When Al+Mo co-substituted ZrO2 with the tetragonal P42/nmc structure (cation-site fractions: 12.5% Al, 6.25% Mo) (stress-free, one quasi-random Zr26Al4Mo2O64 cell) is calculated with r2SCAN+rVV10 (remark: this method missed its lab check; the tetragonal cell is distorted, and is tetragonal only on average), the tr(ε^S)/3 (static, relative) is 30.1, the lowest principal clamped static permittivity ε^S is 19.4, the intermediate principal value of the clamped static dielectric tensor is 31.2 and the ε_max^S (static, largest principal value) is 39.8.